Q³ α-cristobalite SiO2(101) surface (4.9 SiOH nm⁻²), loss peak (mostly the O-H stretch of weakly hydrogen-bonded OH bonded to Si) in the infrared difference spectrum (after less before, reacting groups only, field normal to the surface, 20 cm-1 line width) of the step O-SiMe3* + MoO2Cl2 → O-MoO2Cl* + SiMe3Cl (earlier: SiMe3(NMe2) binds at O-H and loses NMe2 as HNMe2), 1.6 nm² cell
functional: r²SCAN+rVV10
remark: such values missed their lab check in r2SCAN+rVV10; the product may have lower forms
harmonic wavenumber: 3696 1/cm